DFT results

r²SCAN+rVV10 predicts that CsHoCoSe3 (Cmcm) has a m$_{e}$* along c of 1.4 m_0 and a m$_{e}$* along a of 3.4 m_0.
r²SCAN+U+rVV10 predicts that FeCl2·2H2O (C2/m) has a m$_{e}$* at 3° from the ab-plane normal of 5.9 m_0.